Simulation summary

r²SCAN+rVV10 run on V2CTe2 (R-3m) finished: absorption of a small sphere in water (400 to 700 nm) = 11 μm²/μm³, absorption of a small sphere in water (700 to 1350 nm) = 4.6 μm²/μm³
r2SCAN meta-GGA run on tetragonal Ca4TlPb3 (P4/mmm, No. 123) finished: absorption of a small sphere in water (400 to 700 nm) = 37 μm²/μm³, absorption of a small sphere in water (700 to 1350 nm) = 2.4 μm²/μm³
r²SCAN+rVV10 run on SrNiBi3 (Pmn21) finished: absorption of a small sphere in water (400 to 700 nm) = 16 μm²/μm³, absorption of a small sphere in water (700 to 1350 nm) = 5.2 μm²/μm³
r2SCAN meta-GGA run on rhombohedral Ba3Pd8Au (R3m, No. 160) finished: absorption of a small sphere in water (400 to 700 nm) = 15 μm²/μm³, absorption of a small sphere in water (700 to 1350 nm) = 6.6 μm²/μm³
r2SCAN meta-GGA run on SrRhAl9 (P63/mmc) finished: absorption of a small sphere in water (400 to 700 nm) = 9.5 μm²/μm³, absorption of a small sphere in water (700 to 1350 nm) = 3.3 μm²/μm³
r2SCAN meta-GGA run on orthorhombic CaLa3Au2 (Pmc21, No. 26) finished: absorption of a small sphere in water (400 to 700 nm) = 26 μm²/μm³, absorption of a small sphere in water (700 to 1350 nm) = 5.1 μm²/μm³
r2SCAN meta-GGA run on ScTi3Sb2 (I4mm) finished: absorption of a small sphere in water (400 to 700 nm) = 17 μm²/μm³, absorption of a small sphere in water (700 to 1350 nm) = 6.1 μm²/μm³
r2SCAN meta-GGA run on HfNbMo4 (Cmmm) finished: absorption of a small sphere in water (400 to 700 nm) = 9.4 μm²/μm³, absorption of a small sphere in water (700 to 1350 nm) = 3.8 μm²/μm³